a free-standing (001) film of 6 cation layers cut from polar orthorhombic (Pca21) ZrO2, polar axis c, with 1 × (O replaced by NH) on each face per 27 Å² cell, faces named by its polarization as cut
functional: r2SCAN+rVV10
remark: not checked against measurements; the film left that phase as it relaxed, and what it became depends on the search
mean bond distance to the cations for 2-coordinate NH on the positively polarised face: 2.13 Å
mean Bader charge on NH bonded to 2 cations at the positive polar face: -1.17 e
mean bond length of oxygen with 2 cation neighbours on the positively polarised face: 2.03 Å
average Bader charge of O_2c on the P+ surface: -1.29 e
mean bond length of oxygen with 3 cation neighbours on the positively polarised face: 2.06 Å
average Bader charge of O_3c on the P+ surface: -1.29 e

unsupported 6-cation-layer HfO2 (001) slab cleaved from the tetragonal P42/nmc phase, O exchanged for NH on both surfaces at 1 per 25 Å² each, indexed to lattice parameters 3.6, 3.6 and 5.2 Å
functional: r2SCAN+rVV10
remark: not checked against measurements; it may have no barrier to the lower form; only metastable
avg. M–NH bond length (surface NH, bound to 2 cations): 2.11 Å
⟨q_Bader⟩ of μ_2-NH at the surface: -1.17 e
⟨dM–O⟩ for surface μ_2-O: 2.00 Å
Bader partial charge averaged over surface oxygen atoms bridging 2 cations: -1.27 e
⟨dM–O⟩ for surface μ_4-O: 2.22 Å
Bader partial charge averaged over surface oxygen atoms bridging 4 cations: -1.33 e